Simulation summary

crystal	space group	functional	result
ScTh2	#139	PBEsol	net magnetization 0.00 Bohr magnetons per atom
PdSrSb	#187	PBEsol	resistivity of a square wire of width 8 nm at 300 K 27.3 μΩ-cm